| Formula | Symmetry | Theory | Result | measured |
|---|---|---|---|---|
| rock-salt ZnO | Fm-3m | DFT (r2SCAN) | theoretical density 6.96 g cm⁻³; energy relative to competing phases 103 meV/atom; energy of cohesion 3.69 eV/atom | density = 6.91 g/cm³ (rock salt); ZnO (P63mc): cohesive energy = 3.78 eV per atom (heats of formation) |
| triclinic potassium barium bromide K2BaBr6 | P-1 | r2SCAN+rVV10 | computed minimum direct energy gap 2.43 eV | - |
| rhombohedral barium hafnium oxide Ba4HfO6 | R-3c | r2SCAN+rVV10 | theoretical density 6.90 g cm⁻³; energy relative to competing phases 57 meV/atom; energy of cohesion 6.17 eV/atom | - |
| monoclinic yttrium nitride Y6N5 | C2/m | DFT (r2SCAN) | r²SCAN adsorption energy of H -0.94 eV; r²SCAN adsorption energy of N -3.58 eV; hydrogen adsorption energy minus nitrogen adsorption energy with the r2SCAN meta-GGA functional 2.636 eV | - |